First-principles data

Al6P5As in C2, #5 | DFT-PBEsol | electron effective mass: 0.31 m_e
V2MoGe6 (001) surface in C222, #21, t_film = 6.6 Å | DFT (r2SCAN) (remark: doubtful: it includes the strain energy of another functional's geometry) | surface energy γ: 1.39 J/m^2
Nb6CP2 in C2/m, #12, neutral V(Nb) defect (3-fold site), 27-site supercell | r2SCAN-L | density of states within about 0.4 eV of the Fermi energy: 0.532 states/eV per atom
Ir3CoSi2 in Pmc21, (110) surface, 10.4 Å film | DFT (r2SCAN) | total magnetic moment per atom: 0.28 μ_B/atom
VNiGe (001) surface in P2_1/m, #11, t_film = 6.7 Å | BLYP | vacuum work function: 4.21 eV
Cs2ReFBr5 in I4mm | optPBE-vdW (remark: not the ground state) | total magnetic moment per atom: 0.33 μ_B/atom
Ti2SbS in R3m, #160, Ge(Sb) defect, 1 of 16 replaced | DFT (LDA) | density of states within about 0.4 eV of the Fermi energy: 0.687 states/eV per atom
NbAu4, thin (0001)-oriented layer, around 12 Å thick, {111} surface in the parent cubic setting | DFT (r2SCAN) | vacuum work function: 4.97 eV